Calculated properties

orthorhombic SiGeC2 (Pmn21, No. 31)
functional: N12
longitudinal wave velocity of the polycrystalline aggregate: 9.182 km/s
polycrystalline transverse sound velocity: 5.561 km/s
Debye temperature from elastic constants: 814.8 K

tetragonal Ti4SiBi2 (I4/mcm, No. 140), (101) face, 6.6 Å thin film
functional: DFT-r2SCAN
mean nearest-neighbor separation: 2.596 Å
slab thickness between the outermost nuclei: 5.704 Å
minimum nearest-neighbour distance: 2.481 Å

rhombohedral W7Nb (R-3m, No. 166), neutral antisite W on the Nb sublattice (W_{Nb}), 32-atom host supercell
functional: DFT-PBEsol
density of electronic states g(E) within roughly 0.4 eV on either side of the Fermi level: 0.429 states/eV per atom

tetragonal Sn7Ir5 (I4mm, No. 107), substitutional Bi on the Sn site (Bi_{Sn}) (site 1 of 3), substituted fraction x = 1/21
functional: mBEEF
remark: doubtful: it includes the strain energy of another functional's geometry
energy of substitution: 0.7 eV

tetragonal AgMg2Ca3 (P4/mmm, No. 123)
functional: DFT-PBEsol
lowest optical-branch frequency at the BZ center (negative for an imaginary mode): 65.25 cm^-1

MgIn2 (Cm)
functional: DFT-HSE06
density of electronic states g(E) within roughly 0.2 eV on either side of the Fermi level: 0.383 states/eV per atom

trigonal AlGa3P4 (P3m1, No. 156), neutral antisite Ga on the P sublattice (Ga_{P}) (site 3 of 8), relative to the pure elements, supercell of 48 atoms
functional: DFT (LDA)
remark: doubtful: it includes the strain energy of another functional's geometry
E_f: 2.4 eV

monoclinic CuAu2Pd2 (C2/m, No. 12)
functional: DFT-HSE06
remark: doubtful: it includes the strain energy of another functional's geometry
ΔE_f: -0.2 eV per atom